Simulation summary

CuIn2Al3O8 (space group Cm, no. 8); DFT (LDA) (remark: doubtful: it includes the strain energy of another functional's geometry); energy of formation: -2.45 eV per atom
MgO (magnesia) (space group F-43m, no. 216); DFT-PBE; energy of formation: -2.63 eV per atom [experiment: MgO (periclase, Fm-3m): formation enthalpy = -601.7 kJ/mol, or -3.1181 eV/atom (298 K, coarse crystals)]
NiW3 (space group Fm-3m); TPSS (remark: doubtful: it includes the strain energy of another functional's geometry); energy of formation: 0.30 eV per atom
Mg2HfSiO6 (space group R3, no. 146); DFT-r2SCAN (remark: doubtful: it includes the strain energy of another functional's geometry); energy of formation: -3.21 eV per atom